Formula, Space group, Method, Result
HfTaCAs, P-3m1, DFT-r2SCAN, closest Ta–C contact distance 2.24 Å; closest Hf–C contact distance 2.30 Å; closest Ta–As contact distance 2.65 Å
Ti8NiSn2, Cm, DFT-r2SCAN, closest Ti–Ni contact distance 2.33 Å; first-neighbor distance r(Ti–Ti) 2.61 Å; closest Ti–Sn contact distance 2.84 Å
TaNa3Se2S2, "Fmm2, orthorhombic", r²SCAN+rVV10, closest Ta–S contact distance 2.25 Å; closest Ta–Se contact distance 2.43 Å; closest Na–S contact distance 2.87 Å
lead(II) hydroxide, "Cm, monoclinic", DFT-r2SCAN, closest O–H contact distance 0.97 Å; closest Pb–O contact distance 2.37 Å
lithium radium yttrium oxide LiRaYO3, "Cmcm, orthorhombic", DFT-r2SCAN, closest Li–O contact distance 1.90 Å; closest Y–O contact distance 2.26 Å; closest Ra–O contact distance 2.85 Å
Sc2ZrRu intermetallic, "Immm, orthorhombic", DFT-r2SCAN, closest Sc–Ru contact distance 2.68 Å; closest Zr–Ru contact distance 2.92 Å
MnFe2 intermetallic, "Immm, orthorhombic", DFT-r2SCAN, first-neighbor distance r(Fe–Fe) 2.45 Å; first-neighbor distance r(Mn–Mn) 2.55 Å
Tl2V5O13, I4mm, r²SCAN+U, closest V–O contact distance 1.60 Å; closest Tl–O contact distance 3.01 Å